With r2SCAN+rVV10, we obtain for Sc4AsTe3 (Cmmm) a cell volume per atom of 24.0 A^3/atom.